{"compound": "BaSrZrTiO6", "space_group": "F-43m", "method": "WC", "harmonic mean of the directional hole effective masses [mₑ]": 1.189}
{"compound": "hexagonal NbSi2 (0001)", "system": "6.6 Å thick", "method": "PET-OMat-S (machine-learned potential)", "surface energy σ [J m-2]": 1.9}